Calculated properties

r2SCAN+rVV10 predicts that Ba2Ag3AuSb4 (P-4m2) has a 5p-projected electron count per Ba site in the occupied bands of 6.0, a barycentre of the filled part of the Ba 5p band referenced to the Fermi energy of -13.79 eV, a 4d-projected electron count per Ag site in the occupied bands of 9.8, a barycentre of the filled part of the Ag 4d band referenced to the Fermi energy of -5.08 eV, a 5d-projected electron count per Au site in the occupied bands of 9.8 and a barycentre of the filled part of the Au 5d band referenced to the Fermi energy of -4.52 eV.

r2SCAN gives Ti2MoAl (Fm-3m) a 3d-projected electron count per Ti site in the occupied bands of 2.8, a barycentre of the filled part of the Ti 3d band referenced to the Fermi energy of -1.55 eV, a 4d-projected electron count per Mo site in the occupied bands of 5.5, a barycentre of the filled part of the Mo 4d band referenced to the Fermi energy of -1.71 eV, a 3p-projected electron count per Al site in the occupied bands of 2.6 and a barycentre of the filled part of the Al 3p band referenced to the Fermi energy of -2.45 eV.

r2SCAN predicts that Rb3NaPb2F9 (P-3m1) has a 2p-projected electron count per F site in the occupied bands of 5.7 and a barycentre of the filled part of the F 2p band referenced to the Fermi energy of -3.70 eV.

r2SCAN gives K3Cd4F12 (Im-3) a 3p-projected electron count per K site in the occupied bands of 6.0, a barycentre of the filled part of the K 3p band referenced to the Fermi energy of -10.29 eV, a 4d-projected electron count per Cd site in the occupied bands of 9.9, a barycentre of the filled part of the Cd 4d band referenced to the Fermi energy of -5.27 eV, a 2p-projected electron count per F site in the occupied bands of 5.8 and a barycentre of the filled part of the F 2p band referenced to the Fermi energy of -1.86 eV.

r2SCAN predicts that Y4InSi (P21/m) has a 3p-projected electron count per Si site in the occupied bands of 3.2 and a barycentre of the filled part of the Si 3p band referenced to the Fermi energy of -2.28 eV.

r2SCAN gives BaInF5 (P212121) a 2p-projected electron count per F site in the occupied bands of 5.7 and a mean energy of the filled fluorine 2p states measured from the valence band edge of -1.27 eV.

r2SCAN predicts that Ag2Mo3OSe6 (P-62m) has a 4p-projected electron count per Se site in the occupied bands of 4.1 and a barycentre of the filled part of the Se 4p band referenced to the Fermi energy of -4.68 eV.

r2SCAN predicts that Sc5ZnIn4 (P4/mmm) has a 5p-projected electron count per In site in the occupied bands of 2.5 and a barycentre of the filled part of the In 5p band referenced to the Fermi energy of -2.61 eV.

r2SCAN gives Ho3NiGe2 (Pnma) a 5d-projected electron count per Ho site in the occupied bands of 2.1, a barycentre of the filled part of the Ho 5d band referenced to the Fermi energy of -2.24 eV, a 3d-projected electron count per Ni site in the occupied bands of 8.9, a barycentre of the filled part of the Ni 3d band referenced to the Fermi energy of -2.07 eV, a 4s-projected electron count per Ge site in the occupied bands of 1.3 and a barycentre of the filled part of the Ge 4s band referenced to the Fermi energy of -8.69 eV.

r2SCAN predicts that ScGa2Al (P4/mmm) has a 3d-projected electron count per Sc site in the occupied bands of 2.2, a barycentre of the filled part of the Sc 3d band referenced to the Fermi energy of -2.29 eV, a 4s-projected electron count per Ga site in the occupied bands of 1.1, a barycentre of the filled part of the Ga 4s band referenced to the Fermi energy of -6.74 eV, a 4p-projected electron count per Ga site in the occupied bands of 2.2 and a barycentre of the filled part of the Ga 4p band referenced to the Fermi energy of -3.80 eV.

r2SCAN gives Zr2Ti4Ga3N3 (C2/c) a 4d-projected electron count per Zr site in the occupied bands of 2.8, a barycentre of the filled part of the Zr 4d band referenced to the Fermi energy of -2.77 eV, a 3d-projected electron count per Ti site in the occupied bands of 2.7, a barycentre of the filled part of the Ti 3d band referenced to the Fermi energy of -2.70 eV, a 4s-projected electron count per Ga site in the occupied bands of 1.1 and a barycentre of the filled part of the Ga 4s band referenced to the Fermi energy of -7.01 eV.

r2SCAN gives Ag8GeS6 (Pna21) a 4d-projected electron count per Ag site in the occupied bands of 9.8, a mean energy of the filled silver 4d states measured from the valence band edge of -3.42 eV, a 4s-projected electron count per Ge site in the occupied bands of 1.2, a mean energy of the filled germanium 4s states measured from the valence band edge of -10.54 eV, a 4p-projected electron count per Ge site in the occupied bands of 2.2 and a 3p-projected electron count per S site in the occupied bands of 4.8.

r2SCAN+rVV10 predicts that HgGaSeBr (P3m1) has a 5d-projected electron count per Hg site in the occupied bands of 10, a mean energy of the filled mercury 5d states measured from the valence band edge of -4.81 eV, a 4s-projected electron count per Ga site in the occupied bands of 1.0, a mean energy of the filled gallium 4s states measured from the valence band edge of -7.85 eV, a 4p-projected electron count per Ga site in the occupied bands of 1.7 and a 4p-projected electron count per Se site in the occupied bands of 4.4.

r2SCAN+U predicts that Cs2CeInBr6 (Pmmn) has a 5p-projected electron count per Cs site in the occupied bands of 6.0, a mean energy of the filled cesium 5p states measured from the valence band edge of -8.32 eV, a 5d-projected electron count per Ce site in the occupied bands of 1.7, a 4f-projected electron count per Ce site in the occupied bands of 1.2, a mean energy of the filled cerium 4f states measured from the valence band edge of -0.14 eV and a 5s-projected electron count per In site in the occupied bands of 1.9.

r2SCAN+U predicts that KFe(SO5)(SO4) (P21/m) has a 2p-projected electron count per O site in the occupied bands of 4.8 and a mean energy of the filled oxygen 2p states measured from the valence band edge of -4.15 eV.

r2SCAN predicts that Sc2MnAl3 (P63/mmc) has a 3d-projected electron count per Sc site in the occupied bands of 1.9, a barycentre of the filled part of the Sc 3d band referenced to the Fermi energy of -1.59 eV, a 3d-projected electron count per Mn site in the occupied bands of 5.6, a barycentre of the filled part of the Mn 3d band referenced to the Fermi energy of -2.97 eV, a 3p-projected electron count per Al site in the occupied bands of 2.6 and a barycentre of the filled part of the Al 3p band referenced to the Fermi energy of -3.14 eV.

r2SCAN+U+rVV10 gives Fr3TiCl6 (C2/c) a 3d-projected electron count per Ti site in the occupied bands of 2.4, a 3p-projected electron count per Cl site in the occupied bands of 5.6 and a mean energy of the filled chlorine 3p states measured from the valence band edge of -2.75 eV.

r2SCAN predicts that Ta3V2Ru (P4/mmm) has a 5d-projected electron count per Ta site in the occupied bands of 4.0, a barycentre of the filled part of the Ta 5d band referenced to the Fermi energy of -2.23 eV, a 3d-projected electron count per V site in the occupied bands of 4.0, a barycentre of the filled part of the V 3d band referenced to the Fermi energy of -1.32 eV, a 4d-projected electron count per Ru site in the occupied bands of 7.3 and a barycentre of the filled part of the Ru 4d band referenced to the Fermi energy of -3.23 eV.

r2SCAN predicts that TiCu5In2 (P4/mmm) has a 3d-projected electron count per Ti site in the occupied bands of 3.0, a barycentre of the filled part of the Ti 3d band referenced to the Fermi energy of -1.75 eV, a 3d-projected electron count per Cu site in the occupied bands of 9.7, a barycentre of the filled part of the Cu 3d band referenced to the Fermi energy of -3.32 eV, a 5s-projected electron count per In site in the occupied bands of 1.3 and a barycentre of the filled part of the In 5s band referenced to the Fermi energy of -6.68 eV.

r2SCAN predicts that ScRuSn4 (I4/mcm) has a 5p-projected electron count per Sn site in the occupied bands of 2.6 and a barycentre of the filled part of the Sn 5p band referenced to the Fermi energy of -3.43 eV.

r2SCAN+rVV10 gives Sr2AgSi (R3m) a 4d-projected electron count per Ag site in the occupied bands of 9.8, a barycentre of the filled part of the Ag 4d band referenced to the Fermi energy of -5.39 eV, a 3p-projected electron count per Si site in the occupied bands of 4.0 and a barycentre of the filled part of the Si 3p band referenced to the Fermi energy of -1.90 eV.

r2SCAN gives YPtAu2 (I4/mmm) a 4d-projected electron count per Y site in the occupied bands of 2.2, a barycentre of the filled part of the Y 4d band referenced to the Fermi energy of -3.59 eV, a 5d-projected electron count per Pt site in the occupied bands of 9.1, a barycentre of the filled part of the Pt 5d band referenced to the Fermi energy of -3.14 eV, a 5d-projected electron count per Au site in the occupied bands of 9.6 and a barycentre of the filled part of the Au 5d band referenced to the Fermi energy of -4.88 eV.

r2SCAN+rVV10 predicts that Cs4CdSb2 (R-3m) has a 5p-projected electron count per Sb site in the occupied bands of 4.6 and a mean energy of the filled antimony 5p states measured from the valence band edge of -0.69 eV.

r2SCAN+rVV10 gives C4H7ONICl (P-1) a 2p-projected electron count per N site in the occupied bands of 3.4, a mean energy of the filled nitrogen 2p states measured from the valence band edge of -5.33 eV, a 5p-projected electron count per I site in the occupied bands of 4.6, a mean energy of the filled iodine 5p states measured from the valence band edge of -1.30 eV, a 3p-projected electron count per Cl site in the occupied bands of 5.4 and a mean energy of the filled chlorine 3p states measured from the valence band edge of -2.09 eV.

r2SCAN gives Ba5InGa2 (I4/mcm) a 5p-projected electron count per Ba site in the occupied bands of 6.0, a barycentre of the filled part of the Ba 5p band referenced to the Fermi energy of -14.33 eV, a 5s-projected electron count per In site in the occupied bands of 1.7, a barycentre of the filled part of the In 5s band referenced to the Fermi energy of -4.86 eV, a 5p-projected electron count per In site in the occupied bands of 3.4 and a barycentre of the filled part of the In 5p band referenced to the Fermi energy of -0.72 eV.

r2SCAN gives La2Fe3Ge5 (C2/m) a 5d-projected electron count per La site in the occupied bands of 2.4, a barycentre of the filled part of the La 5d band referenced to the Fermi energy of -2.87 eV, a 4f-projected electron count per La site in the occupied bands of 0.2, a barycentre of the filled part of the La 4f band referenced to the Fermi energy of -1.75 eV, a 3d-projected electron count per Fe site in the occupied bands of 6.8 and a barycentre of the filled part of the Fe 3d band referenced to the Fermi energy of -2.42 eV.

r2SCAN predicts that PuRuB4 (Pbam) has a 6d-projected electron count per Pu site in the occupied bands of 2.4, a barycentre of the filled part of the Pu 6d band referenced to the Fermi energy of -4.71 eV, a 5f-projected electron count per Pu site in the occupied bands of 5.2, a barycentre of the filled part of the Pu 5f band referenced to the Fermi energy of -1.12 eV, a 4d-projected electron count per Ru site in the occupied bands of 6.9 and a barycentre of the filled part of the Ru 4d band referenced to the Fermi energy of -3.34 eV.

r2SCAN+rVV10 predicts that C5H8CuO5 (P21/c) has a 2p-projected electron count per O site in the occupied bands of 4.8 and a mean energy of the filled oxygen 2p states measured from the valence band edge of -4.19 eV.

r2SCAN gives Sc4Ru2GaSn (R-3m) a 4p-projected electron count per Ga site in the occupied bands of 2.6, a barycentre of the filled part of the Ga 4p band referenced to the Fermi energy of -2.60 eV, a 5s-projected electron count per Sn site in the occupied bands of 1.4, a barycentre of the filled part of the Sn 5s band referenced to the Fermi energy of -8.35 eV, a 5p-projected electron count per Sn site in the occupied bands of 3.2 and a barycentre of the filled part of the Sn 5p band referenced to the Fermi energy of -3.17 eV.

r2SCAN+rVV10 gives La6SiAs2Te3 (C2/m) a 5d-projected electron count per La site in the occupied bands of 2.0, a 4f-projected electron count per La site in the occupied bands of 0.2, a barycentre of the filled part of the La 4f band referenced to the Fermi energy of -2.11 eV, a 3p-projected electron count per Si site in the occupied bands of 3.0, a barycentre of the filled part of the Si 3p band referenced to the Fermi energy of -1.33 eV and a 4s-projected electron count per As site in the occupied bands of 1.5.

r2SCAN gives MnFe2InC (C2/m) a 3d-projected electron count per Mn site in the occupied bands of 5.6, a barycentre of the filled part of the Mn 3d band referenced to the Fermi energy of -2.70 eV, a 3d-projected electron count per Fe site in the occupied bands of 6.6, a barycentre of the filled part of the Fe 3d band referenced to the Fermi energy of -2.92 eV, a 5s-projected electron count per In site in the occupied bands of 1.3 and a barycentre of the filled part of the In 5s band referenced to the Fermi energy of -6.80 eV.

r2SCAN gives Sr2Ni5Zn5 (Pmmm) a 3d-projected electron count per Ni site in the occupied bands of 9.1, a barycentre of the filled part of the Ni 3d band referenced to the Fermi energy of -1.59 eV, a 3d-projected electron count per Zn site in the occupied bands of 10 and a barycentre of the filled part of the Zn 3d band referenced to the Fermi energy of -7.48 eV.